Calculated properties

Q: What does r2SCAN give for Ge on the Al site at the (101)[010] symmetric tilt grain boundary in θ-CuAl<sub>2</sub> (Al substitutional site, 2.4 Å off the boundary plane, 1 solute/0.92 nm²) (remark: not checked against measurements; a lower structure of the clean boundary exists)?
A: The energy of the segregated solute minus that of the solute on a substitutional site in bulk CuAl<sub>2</sub> is -0.04 eV.

Task: estimate the r2SCAN result for Al substituting for Cu at the coincidence interface of Al-terminated θ-CuAl2(001) with N-terminated WC-type TaN(0001) (substituting on the most open Cu site, one antisite atom per 1.08 nm², matched at 3:15 surface cells, rotated by 15°, TaN strained by 0.1% and -3.7%) (remark: not checked against measurements; an idealized interface, with no sites tried inside the TaN).
Answer: energy of the segregated solute minus that of the solute on a substitutional site in bulk CuAl<sub>2</sub> -0.55 eV

Task: estimate the r2SCAN result for Mn substituting for Al at the coincidence interface of Al-terminated θ-CuAl2(001) with Ti(0001) (one impurity atom per 1.08 nm², near-coincidence match of 3:15 surface cells, in-plane rotation 15°, misfit accommodated by straining the titanium 0.1% and -3.6%) (remark: not checked against measurements; an idealized interface, with no sites tried inside the Ti; the partner has distorted; the host has moments that may be an artifact; the interface was relaxed in a higher electronic state).
Answer: energy of the solute at its most stable segregation site minus that on a substitutional site in bulk CuAl<sub>2</sub> -0.21 eV